DFT results

formula; space group; system; theory; remark; isotropic hyperfine coupling constant a_iso of ⁴³Ca [MHz]; anisotropic ⁴³Ca hyperfine constant b (A∥ = a + 2b) [MHz]
α-Al2O3; R-3c; Ca on Al's site, charge +2, spin 3/2, about C3 symmetry, nucleus: Ca with 6 O at 2.16 to 2.27 Å, part of the defect, 4.12 Å from the atom with the most spin; r2SCAN on HSE06 geometries; "the ground state is unsure; the isotropic part lacks core polarization"; -9.85; 0.84